Calculated properties

We ran r2SCAN+rVV10 on F-43m AlAs(110) on P42/ncm AuBr(001) and found that its separation work is 0.171 J/m^2, its minimum interfacial distance is 3.45 angstrom and its interfacial dipole energy is -0.0185 eV.
We ran r2SCAN+rVV10 with HSE06 band edges on a C2/c yttrium oxyorthogermanate (20-1)/C2/c niobium pentoxide (001) stack and found that its VBO (film − the substrate) is 0.307 eV and its CBO (film − the substrate) is 2.06 eV.
When the barium(110)/niobium carbide (110) interface is calculated with r2SCAN+rVV10, the ideal work of separation (W_sep) is 2.43 J/m^2, the W_adh (upper limit 2 × metal surface energy) is 0.798 J/m^2, the equilibrium wetting angle θ_eq is 0 ° and the separation between the metal and substrate slabs is 2.23 angstrom.
When F-43m ScNiSb(110) on F-43m InP(110) is calculated with r2SCAN+rVV10 with HSE06 band edges, the VBO (film − the substrate) is 1.45 eV and the CBO (film − the substrate) is 0.424 eV.
When the 2D heterostructure tungsten ditelluride/tin selenide is calculated with r2SCAN+rVV10 with HSE06 band edges (remark: this method failed a lab check: barrier for holes), the VBO (bottom layer − the top layer) is 0.0589 eV.
We ran r2SCAN+rVV10 with HSE06 band edges on Fm-3m Pt(111) on R-3m Ca2PI(0001) (remark: this method failed a lab check: a barrier's change between two metals on one substrate) and found that its barrier height Φ_Bn is 1.76 eV and its barrier height Φ_Bp is 0.567 eV.
We ran r2SCAN+rVV10 with HSE06 band edges on a P6_3/mmc gallium selenide (0001)/I-42d zinc silicon arsenide (110) stack and found that its VBO (film − the substrate) is -0.121 eV and its CBO (film − the substrate) is -0.0210 eV.
We ran r2SCAN+rVV10 on R-3m cuprous ferrite (01-12)/P6_3/mmc silver cobalt oxide (10-10) and found that its separation work is 1.42 J/m^2, its minimum interfacial distance is 2.02 angstrom and its interfacial dipole energy is 0.254 eV.
We ran r2SCAN+rVV10 on the nickel monoaluminide (110)/strontium fluoride (111) interface and found that its separation between the metal and substrate slabs is 2.17 angstrom.
We ran r2SCAN+rVV10 on Fm-3m lead telluride (100)/P-4m2 Si3Ge(112) [diamond structure (110)], lattice match 2 and found that its separation work is 0.958 J/m^2, its minimum interfacial distance is 2.56 angstrom and its interfacial dipole energy is -0.857 eV.
We ran r2SCAN+rVV10 on Pm-3m ScPd3(111) on P-3m1 SrMg2As2(0001), fit 2 and found that its minimum interfacial distance is 2.43 angstrom and its interfacial dipole energy is 1.53 eV.
We ran r2SCAN+rVV10 with HSE06 band edges on the 1L-PbI2/PtTe interface (remark: this method failed a lab check: a barrier's change between two contacts, against spectra) and found that its barrier height Φ_Bp is 2.02 eV.
When a Fm-3m hafnium oxide (111)/P6_3mc zinc oxide (0001)A stack, lattice match 2 is calculated with r2SCAN+rVV10 with HSE06 band edges, the VBO (film − the substrate) is -0.699 eV and the CBO (film − the substrate) is 2.21 eV. When the interface of HfO2 with ZnO is measured, the conduction band offset is 2.29 eV (HfO2's edge is the higher).
When Fm-3m silver(100)/R-3m Ba2NF(10-14) is calculated with r2SCAN+rVV10 (remark: this method failed a lab check: work of separation), the separation work is 0.938 J/m^2.
When Fd-3m carbon(110)/I4/mcm barium ditelluride (112) is calculated with r2SCAN+rVV10, the minimum interfacial distance is 2.27 angstrom.
We ran r2SCAN+rVV10 with HSE06 band edges on a Pnnm indium monosulfide (010)/Amm2 barium titanate (010) stack and found that its VBO (film − the substrate) is 2.41 eV and its CBO (film − the substrate) is 0.780 eV.
When P4/mbm YB4(110) on P4/nmm PrSF(001) is calculated with r2SCAN+rVV10 (remark: this method failed a lab check: work of separation), the separation work is 1.40 J/m^2.
We ran r2SCAN+rVV10 on Fm-3m Al(100) on P-43n Ag3PO4(100) and found that its minimum interfacial distance is 1.83 angstrom and its interfacial dipole energy is -0.677 eV.
We ran r2SCAN+rVV10 with HSE06 band edges on Fm-3m lutetium nitride (100) contacted by Fm-3m lanthanum bismuthide (100), lattice match 2 (remark: this method failed a lab check: a barrier's change between two metals on one substrate) and found that its barrier height Φ_Bn is 0.228 eV and its barrier height Φ_Bp is 0.836 eV.
We ran r2SCAN+rVV10 with HSE06 band edges on Fm-3m Au(111) on Pnma GdAlO3(110) (remark: this method failed a lab check: a barrier's change between two metals on one substrate; 4f levels left out) and found that its barrier height Φ_Bn is 3.39 eV and its barrier height Φ_Bp is 3.44 eV.
We ran r2SCAN+rVV10 with HSE06 band edges on the 2D heterostructure WSi2N4/platinum ditelluride (remark: this method failed a lab check: barrier for holes) and found that its VBO (bottom layer − the top layer) is 1.22 eV.
We ran r2SCAN+rVV10 with HSE06 band edges on a P4/nmm lanthanum oxyfluoride (001)/P6_3/mmc tungsten diselenide (0001) stack and found that its VBO (film − the substrate) is -1.29 eV and its CBO (film − the substrate) is 3.68 eV.
When P63/mmc AlTi4N3(0001) on R-3c NdAlO3(10-11) is calculated with r2SCAN+rVV10, the minimum interfacial distance is 2.00 angstrom and the interfacial dipole energy is 1.56 eV.
We ran r2SCAN+rVV10 on C2/c bismuth tetratitanate (20-1)/Fm-3m calcium fluoride (111), lattice match 2 and found that its separation work is 0.458 J/m^2, its minimum interfacial distance is 2.12 angstrom and its interfacial dipole energy is 0.245 eV.
We ran r2SCAN+rVV10 on Fm-3m nickel(110)/P3_121 germanium dioxide (10-11) (remark: this method failed a lab check: work of separation) and found that its separation work is 2.00 J/m^2.
We ran r2SCAN+rVV10 on P6_3/mmc molybdenum disulfide (0001)/Fdd2 palladium tetrafluoride (100) and found that its separation work is 0.711 J/m^2, its minimum interfacial distance is 2.65 angstrom and its interfacial dipole energy is -4.53 eV.
We ran r2SCAN+rVV10 with HSE06 band edges on F-43m indium phosphide (100) contacted by Imm2 copper germanium telluride (010), lattice match 2 (remark: this method failed a lab check: a barrier's change between two metals on one substrate) and found that its barrier height Φ_Bn is 0.389 eV and its barrier height Φ_Bp is 0.993 eV.
We ran r2SCAN+rVV10 on Imm2 Cu2SnTe3(010) on Fddd TiSi2(010) and found that its separation work is 1.54 J/m^2, its minimum interfacial distance is 2.25 angstrom and its contact potential difference is 0.0616 eV.
We ran r²SCAN on Cu/Os and found that its interface energy is 1.27 J/m^2 and its interfacial work of separation is 3.51 J/m^2.
We ran r2SCAN+rVV10 on I4_1/amd terbium vanadate (100)/Fm-3m germanium telluride (111) and found that its separation work is 0.310 J/m^2, its minimum interfacial distance is 2.06 angstrom and its interfacial dipole energy is -0.0906 eV.
When a Nb0.6Ga0.4O2.1/4H-SiC gate stack is calculated with r2SCAN with hybrid band edges (remark: a learned potential made the glass; this method failed a lab check: barrier for electrons), the conduction band discontinuity (insulator relative to the semiconductor) is -0.215 eV.
When a P6_3/mmc molybdenum disulfide (0001)/P6_3/mmc indium monoselenide (0001) stack is calculated with r2SCAN+rVV10 with HSE06 band edges, the VBO (film − the substrate) is 0.172 eV and the CBO (film − the substrate) is 0.497 eV.